{"compound": "In-Zn-O in the amorphous phase (In:Zn at. ratio 2:1)", "system": "O atom (bonded to 3 In and 1 Zn; 3.47 Å from the defect) at an O vacancy (charge +2; the missing O was bonded to 2 In and 1 Zn; nearest metals Zn at 1.5 Å, In at 2.1 Å, Zn at 2.7 Å, In at 2.9 Å and Zn at 3.1 Å)", "method": "r2SCAN meta-GGA", "remark": "not checked against measurements; a learned potential made the glass; without the cell's charged background, about 0.2 eV higher per unit of positive charge; with the core hole its sign may differ", "initial-state ΔBE(O 1s) vs. the O mean in the defect-free film [eV]": 0.07, "change in the atom's initial-state O 1s binding energy on introducing the defect [eV]": -0.25}